DFT results

We ran PET-OMat-S (machine-learned potential) on PtNi2IrGe2Si2 (Pm) and found that its G<sub>VRH</sub> is 67.79 GPa, its Young's modulus (Voigt–Reuss–Hill average) is 178.2 GPa, its Poisson's ratio (Voigt–Reuss–Hill average) is 0.314, its longitudinal sound speed in the polycrystalline material is 4.941 km/s, its speed of sound (shear waves, polycrystal) is 2.573 km/s and its Debye temperature from elastic constants is 353.0 K.
When Ag<sub>6</sub>Cl<sub>5</sub>I (#65) is calculated with PET-OMat-S (machine-learned potential), the G<sub>VRH</sub> is 8.40 GPa and the Young's modulus (Voigt–Reuss–Hill average) is 23.57 GPa.
When Hf<sub>3</sub>W<sub>2</sub>N<sub>5</sub> (#166) is calculated with MACE-MPA-0 (machine-learned potential), the G<sub>VRH</sub> is 95.04 GPa, the Young's modulus (Voigt–Reuss–Hill average) is 256.5 GPa, the elastic stiffness coefficient c<sub>11</sub> is 435.2 GPa, the elastic stiffness coefficient c<sub>12</sub> is 236.3 GPa, the elastic stiffness coefficient c<sub>13</sub> is 219.2 GPa and the elastic stiffness coefficient c<sub>33</sub> is 351.6 GPa.
When marcasite-type RuP<sub>2</sub> (#58) is calculated with GGA-PBEsol, the G<sub>VRH</sub> is 147.7 GPa, the Young's modulus (Voigt–Reuss–Hill average) is 358.4 GPa, the Poisson's ratio (Voigt–Reuss–Hill average) is 0.213, the longitudinal sound speed in the polycrystalline material is 8.010 km/s and the speed of sound (shear waves, polycrystal) is 4.835 km/s.
When Pb<sub>2</sub>SnCd<sub>2</sub>Te<sub>5</sub> (#160) is calculated with PET-MAD-S 1.6 (machine-learned potential), the G<sub>VRH</sub> is 17.09 GPa, the Young's modulus (Voigt–Reuss–Hill average) is 45.19 GPa, the elastic stiffness coefficient c<sub>11</sub> is 62.50 GPa, the elastic stiffness coefficient c<sub>12</sub> is 33.04 GPa, the elastic stiffness coefficient c<sub>13</sub> is 31.93 GPa and the elastic stiffness coefficient c<sub>33</sub> is 62.59 GPa.
When NbAl<sub>5</sub> (#182) is calculated with PET-OMat-S (machine-learned potential), the G<sub>VRH</sub> is 78.30 GPa, the Young's modulus (Voigt–Reuss–Hill average) is 188.1 GPa, the elastic stiffness coefficient c<sub>11</sub> is 190.4 GPa, the elastic stiffness coefficient c<sub>12</sub> is 51.76 GPa, the elastic stiffness coefficient c<sub>13</sub> is 62.98 GPa and the elastic stiffness coefficient c<sub>33</sub> is 209.5 GPa.
We ran PET-OMat-S (machine-learned potential) on WSi<sub>4</sub>C<sub>5</sub> (#160) and found that its G<sub>VRH</sub> is 131.5 GPa, its Young's modulus (Voigt–Reuss–Hill average) is 327.0 GPa, its elastic stiffness coefficient c<sub>11</sub> is 415.9 GPa, its elastic stiffness coefficient c<sub>12</sub> is 135.4 GPa, its elastic stiffness coefficient c<sub>13</sub> is 78.99 GPa and its elastic stiffness coefficient c<sub>33</sub> is 494.6 GPa.
We ran GFN1-xTB (tight binding) on Ga<sub>7</sub>P<sub>4</sub>As<sub>2</sub>Sb (#8) and found that its G<sub>VRH</sub> is 33.61 GPa, its Young's modulus (Voigt–Reuss–Hill average) is 85.68 GPa, its Poisson's ratio (Voigt–Reuss–Hill average) is 0.275, its Vickers hardness predicted by an empirical model is 5.075 GPa, its longitudinal sound speed in the polycrystalline material is 4.945 km/s and its speed of sound (shear waves, polycrystal) is 2.756 km/s.
When In<sub>2</sub>GaAs<sub>3</sub> (#156) is calculated with r²SCAN, the G<sub>VRH</sub> is 31.54 GPa, the Young's modulus (Voigt–Reuss–Hill average) is 80.48 GPa, the elastic stiffness coefficient c<sub>11</sub> is 107.3 GPa, the elastic stiffness coefficient c<sub>12</sub> is 38.97 GPa, the elastic stiffness coefficient c<sub>13</sub> is 33.03 GPa and the elastic stiffness coefficient c<sub>33</sub> is 114.3 GPa.
We ran GGA-PBEsol on Cs<sub>2</sub>HgS<sub>2</sub>O<sub>6</sub> (#166) and found that its G<sub>VRH</sub> is 9.00 GPa, its Young's modulus (Voigt–Reuss–Hill average) is 24.93 GPa, its elastic stiffness coefficient c<sub>11</sub> is 69.17 GPa, its elastic stiffness coefficient c<sub>12</sub> is 57.15 GPa and its elastic stiffness coefficient c<sub>13</sub> is 20.89 GPa.
When LiRhAl2 (Fm-3m) is calculated with PET-OMat-S (machine-learned potential), the G<sub>VRH</sub> is 51.00 GPa, the Young's modulus (Voigt–Reuss–Hill average) is 133.8 GPa, the elastic stiffness coefficient c<sub>11</sub> is 143.9 GPa, the elastic stiffness coefficient c<sub>12</sub> is 105.5 GPa, the elastic stiffness coefficient c<sub>44</sub> is 95.71 GPa and the Poisson's ratio (Voigt–Reuss–Hill average) is 0.311.
When CoNi<sub>2</sub>Pd<sub>2</sub> (#160) is calculated with EAM (force field), the G<sub>VRH</sub> is 53.04 GPa, the Young's modulus (Voigt–Reuss–Hill average) is 143.0 GPa, the elastic stiffness coefficient c<sub>11</sub> is 246.2 GPa, the elastic stiffness coefficient c<sub>12</sub> is 121.4 GPa, the elastic stiffness coefficient c<sub>13</sub> is 104.2 GPa and the elastic stiffness coefficient c<sub>33</sub> is 261.0 GPa.